First-principles data

At the LDA level, InSe4Ta4Te4 (F-43m, #216) (remark: doubtful: it includes the strain energy of another functional's geometry) shows a formation energy of -0.5 eV per atom.
At the LDA level, the (11-20) surface of PbSnSb2 (R3m) (6.2 Å film) shows a mean distance to the nearest neighbour of 2.950 Å, a distance between the film's outermost nuclei of 4.500 Å and a shortest distance between two atoms of 2.883 Å.
According to r²SCAN, an oxygen-for-nitrogen substitution (site 6 of 6) in AlIn2N3 (P3m1, #156) (1 in 18) (remark: doubtful) has a substitution energy of -1.6 eV.
According to LDA, the α-germanium telluride (11-20) surface (10.4 Å film) has an ionization energy of 5.1 eV.